Computed values

hafnium tin sulfide HfSnS4, 2D sheet by PBEsol → ionization potential (IP) 6.90 eV